## AgS3ScSr [P2_1/m, no. 11]
DFT-r2SCAN results
Ag–S nearest-neighbor distance: 2.48 angstrom
Sc–S nearest-neighbor distance: 2.58 angstrom
Sr–S nearest-neighbor distance: 2.99 angstrom